First-principles data

We ran PBEsol on HfAgScS₄ (No. 74) and found that its B_0 is 81 GPa.

When KNaS (No. 216) is calculated with PBEsol, the B_0 is 24 GPa.

When Ta2Fe2MoNi (C2/m) is calculated with PET-OMat-S (machine-learned potential), the B_0 is 200 GPa.

We ran PBEsol on TaGa₂AsO₈ (No. 65) and found that its B_0 is 206 GPa.

When Al₂NiIr₂FeTi₂ (No. 115) is calculated with HSE06, the B_0 is 225 GPa.

We ran PET-MAD-S 1.6+D3(BJ) (machine-learned potential) on ordered Cd₀.₆Hg₀.₄Te (No. 160) and found that its B_0 is 40 GPa.

When Hf4Al2CN (P-3m1) is calculated with PET-MAD-S 1.6 (machine-learned potential), the B_0 is 141 GPa.

When Mo₂NbCN₂ (No. 38) is calculated with PBEsol, the B_0 is 366 GPa.

We ran LDA on NbRhPb (F-43m) and found that its B_0 is 169 GPa.

When GaPtHfLi (No. 216) is calculated with PBEsol, the B_0 is 149 GPa.

When GaCd₂NaSe₄ (No. 31) is calculated with MACE-MPA-0+D3(BJ) (machine-learned potential), the B_0 is 40 GPa.

When BeSnPAs (I212121) is calculated with PET-OMat-S (machine-learned potential), the B_0 is 65 GPa.